{"formula": "Cl-for-Al substitution at the coincidence-site-lattice interface of NiAl(110) with O-terminated α-quartz SiO₂(0001)", "case": "most stable site, one solute atom per 1.74 nm², matched at 15:8 surface cells, rotated by 30°, SiO2 strained by 2.9% and 0.8%", "xc": "r²SCAN", "remark": "an idealized interface, with no sites tried inside the SiO2; the partner has distorted; a lower, rearranged form isn't counted", "shortest Cl-Ni distance from the solute [Å]": 2.18, "shortest Cl-O distance from the solute [Å]": 2.94, "Q_Bader(Cl solute) [e]": -0.55, "atomic volume of the Cl solute (Voronoi) [Å^3]": 19.6}
{"formula": "a-SiO₂ slab carrying 1.4 free OH per nm² of surface", "case": "etch step (*O)2SiF2 + HF(g) → (*O)SiF3 + *OH (HF breaking the Si-O back bond; once the site has reacted with 1 HF), at the Si that starts bonded to F at 1.58, F at 1.58, O at 1.59 and O at 1.60 Å, whose 1.60 Å bond breaks, 1.45 nm² cell", "xc": "transition-state theory on HSE06-D3(BJ)//r2SCAN+rVV10 with a CCSD(T) cluster correction", "remark": "r2SCAN+rVV10 missed its lab check on barriers; one patch of a glass that a learned potential made; one site of one small amorphous model; the surface is metastable, as it has a lower form", "base-10 logarithm of the reaction rate in s⁻¹ per unoccupied site, starting from the gaseous reactant at 1 Torr and 25 °C": -9.3, "base-10 logarithm of the reaction rate in s⁻¹ per unoccupied site, starting from the gaseous reactant at 1 Torr and 250 °C": -4.3, "base-10 logarithm of the reaction rate in s⁻¹ per unoccupied site, starting from the gaseous reactant at 1 Torr and 600 °C": -1.6, "log10 of the rate constant in s⁻¹ for reaction from the adsorbed state at 25 °C": -5.7, "log10 of the rate constant in s⁻¹ for reaction from the adsorbed state at 250 °C": 2.0, "log10 of the rate constant in s⁻¹ for reaction from the adsorbed state at 600 °C": 6.0}
{"formula": "ceria (CeO₂)", "case": "Liᵢ, in the growth that favours it most, with chemical potentials relative to the elements of -1.33 eV for Li", "xc": "r2SCAN with HSE06 band edges", "remark": "a lower state may be missing; not checked against measurements", "defect formation energy at the valence band maximum (q = +1) [eV]": -1.81, "formation energy with the Fermi level at midgap [eV]": 0.00}
{"formula": "AlH₂(N(CH₃)₂)(ads) → AlH(N(CH₃)₂)(ads) + H(ads) on NiAl(110) (Al/Ni-terminated)", "xc": "harmonic transition-state theory on RPBE//rev-vdW-DF2", "200 °C forward rate constant, log10(k/s⁻¹)": 12.6, "300 °C forward rate constant, log10(k/s⁻¹)": 12.8, "400 °C forward rate constant, log10(k/s⁻¹)": 12.9, "log10 of the site-normalized backward rate constant in s⁻¹ at unit coverages, 300 °C": 11.7, "log10 of the reaction probability per incident gas molecule at 300 °C": 0.0}
{"formula": "Sb + S⁺ dissociation channel of gas-phase SbS⁺", "xc": "ωB97M-V//ωB97X-D3(BJ)", "remark": "not checked against measurements", "dissociation energy (T = 0 K) [eV]": 6.25}
{"formula": "amorphous GeO2", "case": "reaction Ge-O + H2O → Ge-OH + H-O of one molecule with one Ge-O bond, at one 1.75 Å bond picked as typical, with the attacked Ge bonded to 4 O, and the leaving O to 2 Ge at an angle of 122° to the bond, with the molecule beside it, before it reacts", "xc": "r2SCAN+rVV10", "remark": "a learned potential made the glass; other bonds change too", "internuclear distance r between the attacked germanium and the leaving oxygen [Å]": 1.75, "Ge(attacked)–O(molecule) distance [Å]": 3.20, "internuclear distance r from the transferred H to the O of the attacking molecule [Å]": 0.98, "distance between the leaving O and the transferred H [Å]": 3.40}
{"formula": "Al(CH3CH(CH2)CH3)2 adsorbed on Al-terminated θ-CuAl2(001)", "xc": "RPBE//rev-vdW-DF2", "remark": "the same calculation in rev-vdW-DF2 missed its lab check", "formation energy relative to Al(s), CH₄(g) and H₂(g) [eV]": 6.45}
{"formula": "gaseous BF3(PMe3)", "case": "name: trifluoro(trimethylphosphine)boron", "xc": "binary-encounter-Bethe (BEB) theory on Hartree-Fock orbitals with an ωB97M-V threshold", "remark": "not checked against measurements", "σ_ion (total, electron impact, 100 eV) [Å²]": 14.8, "σ_ion (total, electron impact, 200 eV) [Å²]": 12.6, "σ_ion (total, electron impact, 500 eV) [Å²]": 7.79, "σ_ion (total, electron impact, 1000 eV) [Å²]": 4.83}
{"formula": "amorphous W₂N with one W atom replaced by Al", "case": "mean over sites", "xc": "PBEsol on r2SCAN geometries", "remark": "not checked against measurements; a learned potential made the glass; some hops don't start from their lowest state; sites were chosen for an easy hop of the host's atom", "binding energy with an adjacent tungsten vacancy, positive when binding is favorable [eV]": 0.01}
{"formula": "Zn-doped Al(111) with 0.25 ML Zn substituted in the surface layer", "xc": "r2SCAN+rVV10", "remark": "the added element's arrangement is assumed", "vacuum work function [eV]": 4.1}
{"formula": "B4C", "sg": "Cm", "case": "interstitial Al", "xc": "r²SCAN", "remark": "the spin is unsure; a lower state may be missing", "no. of unpaired e⁻ (charge +3)": 0.0, "no. of unpaired e⁻ (charge +2)": 1, "no. of unpaired e⁻ (charge +1)": 0.0, "no. of unpaired e⁻ (charge -1)": 0.0, "no. of unpaired e⁻ (charge -2)": 1, "local magnetic moment on the Al atom in charge state +2, within its PAW sphere [μB]": 0.00}
{"formula": "Si–N bond-breaking reaction between OH⁻ and a cluster mimicking silicon nitride (Si(NH₂)(OH)₂-NH₂) under aqueous conditions", "case": "3 further explicit waters, etchant at 1 mol/L, associative path", "xc": "LC-ωPBE-D3(BJ)/SMD//B3LYP-D4", "remark": "this method missed its lab check; in ωB97M-V/SMD it lies below a neighboring minimum, so is no barrier from that side", "G_rel (TS5, H transfer, 25 °C, zero at separated reactants) [kJ/mol]": 12.1, "relative free energy of TS6 (Si-N scission, 25 °C, isolated reactants = 0) [kJ/mol]": 13.8}
{"formula": "zinc-blende GeSi", "sg": "F-43m", "case": "Be on Si's site, ordered model, charge -2", "xc": "PBEsol", "Be–Ge interatomic distance (4 closest Ge neighbours) [Å]": 2.23, "Be–Ge bond-stretching stiffness for each of the 4 Ge atoms closest to Be [eV/Å²]": 5.6}
{"formula": "clean (110) facet of Mo", "case": "reaction Mo(CO)6 → Mo(CO)5* + CO* at a full inhibitor layer of methanethiol (bound by MeSH → CH3S* + ½ H2; 7.8 per nm²), less one molecule per cell,, 1.54 nm² cell", "xc": "rev-vdW-DF2//r2SCAN+rVV10", "remark": "not checked against measurements; other bonds change too; the inhibitors move aside, over an unknown barrier", "reaction energy with the products still adsorbed, referenced to the separated reactants [eV]": -0.13}
{"formula": "adsorbed layer of hydrogen atoms on ScSi(010) (Sc/Si-terminated, unit cell with c < a < b)", "case": "1.16 nm² cell", "xc": "rev-vdW-DF2", "work function at an adsorbate density of 6.9 nm⁻² [eV]": 4.01, "mean Bader charge per adsorbate at 6.9 per nm² [e]": -0.61, "work function at an adsorbate density of 9.5 nm⁻² [eV]": 4.23, "mean Bader charge per adsorbate at 9.5 per nm² [e]": -0.61, "work function at an adsorbate density of 12.0 nm⁻² [eV]": 4.25, "mean Bader charge per adsorbate at 12.0 per nm² [e]": -0.62}
{"formula": "gas-phase ion-pair dissociation e⁻ + TeH(SiH₃) → Te(SiH₃)⁺ + H⁻ + e⁻", "xc": "ωB97M-V//ωB97X-D3(BJ)", "remark": "not checked against measurements", "thermochemical threshold at 0 K [eV]": 10.45}
{"formula": "N_O in amorphous In-Ga-Zn-O (In:Ga:Zn = 2:1:1)", "case": "at an O site originally bonded to Ga at 1.87 Å, In at 2.10 Å, In at 2.25 Å", "xc": "HSE06", "remark": "a learned potential made the glass; not checked against measurements, and a related check on crystals missed; a single hole may be bound too weakly; one site in one model", "effective U parameter (correlation energy) [eV]": -0.22}
{"formula": "H at an interstitial site in low-density amorphous InGaZnO₄, ρ = 5.53 g cm⁻³", "xc": "HISS", "remark": "a learned potential made the glass; not checked against measurements; only 11 of 32 sites gave a value; in r2SCAN it would probably ionise first at some sites; a larger cell would probably lower r2SCAN's barrier at some sites", "σ of the lowest single-hop energy barrier over sites, metal-bound H → hydroxyl, charge -1 [eV]": 0.34}
{"formula": "gas-phase dissociation ZnEt(NiPr2)⁻ → Zn(NiPr2) + C2H5⁻", "xc": "ωB97M-V//ωB97X-D3(BJ)", "remark": "not checked against measurements; the ion is at best metastable", "dissociation energy (T = 0 K) [eV]": 2.84}
{"formula": "gaseous NClBr2⁺", "case": "doublet, cation of: dibromochloroamine", "xc": "ωB97X-D3(BJ)", "mode 1 harmonic frequency (6 modes sorted low to high) [cm-1]": 185, "mode 2 harmonic frequency (6 modes sorted low to high) [cm-1]": 186, "mode 3 harmonic frequency (6 modes sorted low to high) [cm-1]": 226, "mode 4 harmonic frequency (6 modes sorted low to high) [cm-1]": 385, "mode 5 harmonic frequency (6 modes sorted low to high) [cm-1]": 820, "mode 6 harmonic frequency (6 modes sorted low to high) [cm-1]": 893}
{"formula": "tetragonal Hf₀.₅Zr₀.₅O₂:Ti (P42/nmc, Ti at 6.25% of cations)", "case": "clamped to the polar phase's (111) plane at -3% biaxial strain, in its own lowest orientation, one quasi-random Hf15Zr15Ti2O64 cell", "xc": "LDA", "remark": "the same calculation in r2SCAN+rVV10 missed its lab check; the tetragonal cell is distorted, and is tetragonal only on average", "energy relative to the polar orthorhombic Pca2_1 film [meV per formula unit]": -32.8}
{"formula": "Ge-I", "case": "nearest-neighbor N_Ge–C_Ge pair, at the measured lattice, charge -3, atom: C with 1 N at 1.24 Å and 2 Ge at 2.05 to 2.10 Å, part of the defect", "xc": "r2SCAN ΔSCF", "remark": "such values missed their lab check; one k-point can split like atoms by about 0.3 eV", "C 1s initial-state CLS vs. C_Ge (q = 0) [eV]": -0.42}
{"formula": "outward diffusion of O at the Si-terminated C54-TiSi2(111) surface", "case": "axes a < b < c, the most weakly bound atom of an adsorbed layer of 10.3 O atoms/nm² (7 per cell), with the others left on the surface, from its most stable site 2.15 to 4.3 Å deep to that up to 2.15 Å deep", "xc": "rev-vdW-DF2", "remark": "not checked against measurements; the clean surface is partly reconstructed; rough, as the saddle is mainly a motion of other atoms", "ΔZPE‡ [eV]": -0.02, "rate prefactor ν at 300 °C [s⁻¹]": 5.8e+12}
{"formula": "amorphous phase of HfSiO₄", "case": "one Kr atom, at one cell's lowest site, centred 3.32 Å from the nearest atom of the undisturbed glass, closest contact Kr to O 3.38 Å, at rest", "xc": "r2SCAN+rVV10", "remark": "a learned potential made the glass", "QTAIM charge of Kr [e]": 0.01, "displacement of the most displaced atom of the amorphous host [Å]": 0.08, "energy cost of deforming the glass [eV]": 0.00}
{"formula": "amorphous HfO2 with 6.7 OH per nm²", "case": "Cl atom (in Cl5Si2; bonded to Si; one of 5 alike) of reacted Si2Cl6 (split into Cl5Si2 (on O) and Cl (with no bond to the surface)), coverage 0.84 per nm²", "xc": "r2SCAN on r2SCAN+rVV10 geometries", "remark": "one small patch, and a learned potential made the glass; other products may be lower", "Bader charge on Cl in the ground state [e]": -0.73, "net Bader charge of the core-ionized chlorine atom, core-hole charge included [e]": 0.03, "gain in QTAIM electron population of the adsorbate due to the core hole (exaggerates the charge transfer)": 0.10, "range of initial-state Cl 2p3/2 core-level shifts among like atoms (max − min) [eV]": 0.60}
{"formula": "aqueous In-N scission with H₃PO₄ as the etching species (InCl₂(H₂O)-NH₂ cluster for InN)", "case": "3 further explicit waters, etchant at 1 mol/L, a path on which the metal first binds the new group", "xc": "ωB97M-V/C-PCM//B3LYP-D4", "remark": "this method missed its lab check; includes the metal's uptake of water; the metal may hold too few waters", "free energy of the pre-reaction complex with respect to the isolated reactants at 25 °C [kJ/mol]": -49.1, "ΔG_TS1 relative to the sum of the isolated reactants (In–O bond making, T = 25 °C) [kJ/mol]": -13.1, "Gibbs free energy of the intermediate (bond intact, new non-water ligand on the metal) relative to the separated reactants at 25 °C [kJ/mol]": -71.0, "free energy of the second transition state (In–N bond breaking) relative to the isolated reactants at 25 °C [kJ/mol]": -1.8, "Gibbs free energy of the product complex relative to the separated reactants at 25 °C [kJ/mol]": -55.3}
{"formula": "Ta(CO)₄ on Al-terminated Al₃Ta(110)", "xc": "RPBE//rev-vdW-DF2", "remark": "the same calculation in rev-vdW-DF2 missed its lab check", "formation energy ΔEf with respect to solid tantalum and gaseous CH₄, H₂O and H₂ [eV]": 7.51}
{"formula": "water attack on Ge(OH)₃-H with Ge–H bond rupture in aqueous media", "case": "3 further explicit waters, in pure water, associative path", "xc": "DLPNO-CCSD(T)/CBS//B3LYP-D4 plus ωB97M-V/SMD solvation", "remark": "this method missed its lab check; the change with temperature is unreliable; ωB97M-V's barriers for Ge and SiGe are far above those from measured etch rates", "common logarithm of the transition-state theory (TST) rate per bond per second in pure water at 80 °C": -12.3, "common logarithm of the transition-state theory (TST) rate per bond per second in pure water at 160 °C": -9.2}
{"formula": "amorphous InGaO_x (In/Ga = 3/1)", "case": "O atom (bonded to 3 In at 2.07 to 2.25 Å), defect-free, quenched sample 4", "xc": "r²SCAN", "remark": "such values missed their lab check; a learned potential made the glass", "oxygen-17 quadrupolar coupling C_Q [MHz]": -3.23, "EFG asymmetry parameter η": 0.74}
{"formula": "(122) twinning boundary in the MnP-type phase of NiSi", "xc": "r²SCAN", "smallest distance between two Ni atoms [Å]": 2.38, "d_min(Ni-Si) [Å]": 2.20, "smallest distance between two Si atoms [Å]": 2.53}
{"formula": "the reaction SiFI3* → SiFI2* + I* on Si-terminated hexagonal MoSi2(10-11)", "xc": "harmonic transition-state theory on RPBE//rev-vdW-DF2", "remark": "an adsorbate has partly split; the surface itself rearranges", "log10 of the site-normalized backward rate constant in s⁻¹ at unit coverages, 300 °C": -1.2}
{"formula": "wurtzite AlN with Mg on 8.33% of the cation sites and Zr on 8.33% of the cation sites", "case": "(0001) film at -1% biaxial strain, one quasi-random Al40Mg4Zr4N48 cell, single domain", "xc": "r2SCAN+rVV10", "electronic (clamped-ion) part of the piezoelectric coefficient e33 [C/m2]": -0.51, "ionic contribution to the piezoelectric coefficient e33 [C/m2]": 2.20, "elastic stiffness coefficient C33, clamped-ion contribution [GPa]": 446}